DFT results

At the r²SCAN level, GaBaCsCl6 (P312, trigonal) shows an average electron effective mass of 0.87 m_e.
At the r2SCAN+D3(BJ) level, AsCl2Br (P1, triclinic) shows an average electron effective mass of 0.55 m_e.
At the r²SCAN level, LiN3 (R-3m) shows an average electron effective mass of 1.56 m_e.
According to GGA-PBEsol, GeHfO3 (R3m, rhombohedral) has an average electron effective mass of 0.62 m_e.
At the r²SCAN level, SnPbSi2Se6 (P312) (remark: doubtful: the gap is so narrow that the bands may be inverted) shows an average electron effective mass of 0.42 m_e.
At the vdW-DF level, SnBaNa2Br6 (R3, rhombohedral) shows an average electron effective mass of 1.47 m_e.
At the GGA-PBEsol level, Hf2Sc2O7 (C2/m, monoclinic) (remark: doubtful) shows an average electron effective mass of 0.62 m_e.
At the GGA-PBEsol level, Cd2SrF6 (P-31m, trigonal) shows an average electron effective mass of 0.55 m_e.
At the HSE level, RbCd4P2Sb (R-3m) (remark: doubtful: the gap is so narrow that the bands may be inverted) shows an average electron effective mass of 0.07 m_e.
At the TASK level, Li4K2AsSb (Pmm2, orthorhombic) shows an average electron effective mass of 0.39 m_e.
At the r²SCAN level, KAlSe2 (I4/mcm) shows an average electron effective mass of 0.24 m_e.
At the vdW-DF2 level, PbSnSeS (Pmm2) (remark: doubtful: the gap is so narrow that the bands may be inverted) shows an average electron effective mass of 0.14 m_e.
According to r2SCAN+D3(BJ), TiSHI (R3m, rhombohedral) has an average electron effective mass of 1.28 m_e.
At the GGA-PBEsol level, ZnRbSbI6 (P312, trigonal) (remark: doubtful) shows an average electron effective mass of 1.38 m_e.
At the TASK level, AuRb5O2Te (P4/mmm, tetragonal) shows an average electron effective mass of 1.06 m_e.
At the HISS level, Zn3Mg2STe4 (R3m, rhombohedral) shows an average electron effective mass of 0.24 m_e.
At the r2SCAN+D3(BJ) level, Ga2S5 (C2/m) shows an average electron effective mass of 0.35 m_e.
At the TASK level, LiNaSe (F-43m, cubic) shows an average electron effective mass of 0.33 m_e.
According to GFN1-xTB (tight binding), B2PN (I-42d) has an average electron effective mass of 0.69 m_e.
At the MGGAC level, Ag3KSe2 (P-3m1, trigonal) shows an average electron effective mass of 0.41 m_e.
According to HSE, Zn4CdSe4Te (Cm, monoclinic) has an average electron effective mass of 0.12 m_e.
At the r²SCAN level, TiLi2Se3 (Imm2, orthorhombic) (remark: doubtful) shows an average electron effective mass of 1.71 m_e.
According to LAK, As2S2Te (R3m) has an average electron effective mass of 0.16 m_e.
According to r²SCAN, half-Heusler IrZrSb has an average electron effective mass of 0.41 m_e.